Calculated properties

1. Co15 Mo1 O32 Sr8 (Pm, #6): r2SCAN+U shear modulus G 40 GPa, E 104 GPa
2. BaNb2CO3 (I4/mmm): r²SCAN formation energy per atom -2.21 eV atom⁻¹
3. LaLuO3 (Pnma): HSE06 (remark: without LO-TO splitting) highest phonon wavenumber at q = 0 (without LO–TO splitting) 632 1/cm
4. ordered Hf0.2Zr0.8N (I4/m, #87): r²SCAN total magnetic moment per atom 0.00 μB per atom